Simulation summary

1. BaSrCa2P2O [I4mm, tetragonal]: TASK reciprocal of the direction-averaged inverse hole effective mass 0.446 mₑ